Calculations on Ga1 In3 Se2 Te2 (P3m1) with PBE+D3(BJ) yield an E$_{form}$ of -0.37 eV per atom.
Calculations on InGa4AlN6 (P3m1) with PET-OMAD-S (machine-learned potential) yield an E$_{form}$ of -0.61 eV per atom.
Calculations on Ga1 In1 Se1 Te1 (Cm) with PBEsol+D3(BJ) (remark: doubtful: it includes the strain energy of another functional's geometry) yield an E$_{form}$ of -0.30 eV per atom.
Calculations on SrSnO2 (Cmc21) with LAK (remark: doubtful: it includes the strain energy of another functional's geometry) yield an E$_{form}$ of -2.13 eV per atom.
Calculations on As2 Eu1 Fe2 (I4/mmm) with PBEsol yield an E$_{form}$ of -0.68 eV per atom.
Calculations on C2 Pb1 Si2 Sn1 (Imm2) with PBE (remark: doubtful: it includes the strain energy of another functional's geometry) yield an E$_{form}$ of 0.28 eV per atom.
Calculations on As1 P1 Zn3 (P$\bar{6}$m2) with PBEsol yield an E$_{form}$ of -0.08 eV per atom.
Calculations on B4 Mo1 (Immm) with AM05 (remark: doubtful: it includes the strain energy of another functional's geometry) yield an E$_{form}$ of -0.22 eV per atom.
Calculations on Y4Sb2Se3 (P-43m) with LDA (remark: doubtful: it includes the strain energy of another functional's geometry) yield an E$_{form}$ of -0.95 eV per atom.
With r2SCAN, we obtain for Ge5 Sn1 V4 (I$\bar{4}$) an E$_{form}$ of 0.22 eV per atom.
Calculations on Ni3Ti-type HfPt$_3$ with vdW-DF-cx (remark: doubtful: it includes the strain energy of another functional's geometry) yield an E$_{form}$ of -1.10 eV per atom. Measurements on it find a formation enthalpy of -513 kJ/mol (298 K).
With PBE, we obtain for As2 Bi2 Nb3 Ta1 (Cm) (remark: doubtful: it includes the strain energy of another functional's geometry) an E$_{form}$ of -0.13 eV per atom.
With rev-vdW-DF2, we obtain for Mo2 Se1 Te7 W2 (P3m1) an E$_{form}$ of -0.20 eV per atom.
With r²SCAN+SOC, we obtain for Pd1 Pt1 Si1 (P$\bar{6}$2m) an E$_{form}$ of -0.71 eV per atom.
With PBE, we obtain for Co1 Cu1 (P$\bar{6}$m2) an E$_{form}$ of 0.15 eV per atom.
Calculations on Ag1 Cl6 Cu5 (P3m1) with PET-OMat-S+D3(BJ) (machine-learned potential) yield an E$_{form}$ of -0.51 eV per atom.
With PBE+U, we obtain for Eu1 Pt1 Sc2 Si3 (Pnma) an E$_{form}$ of -0.85 eV per atom.
Calculations on Al1 As2 In2 Sb1 (P3m1) with r²SCAN+D3(BJ) (remark: doubtful: it includes the strain energy of another functional's geometry) yield an E$_{form}$ of -0.30 eV per atom.
Calculations on La3 Zn1 (Pm$\bar{3}$m) with PBEsol yield an E$_{form}$ of -0.07 eV per atom.
Calculations on Cd1 O10 Sn4 Zn1 (Amm2) with r2SCAN yield an E$_{form}$ of -1.71 eV per atom.
Calculations on Al3 In1 O8 Zn2 (R$\bar{3}$m) with PBE (remark: doubtful: it includes the strain energy of another functional's geometry) yield an E$_{form}$ of -2.25 eV per atom.
With PBEsol, we obtain for As2 Ge2 Te5 (P$\bar{3}$m1) (P$\bar{3}$m1 ordering, 0% unlike pairs) (remark: doubtful: it includes the strain energy of another functional's geometry) an E$_{form}$ of 0.01 eV per atom.
Calculations on Fe2 S1 Se1 (P2$_1$/m) with revPBE (remark: doubtful: it includes the strain energy of another functional's geometry) yield an E$_{form}$ of -0.10 eV per atom.
Calculations on Au1 Ba1 La1 Si3 (Amm2) with r2SCAN yield an E$_{form}$ of -0.68 eV per atom.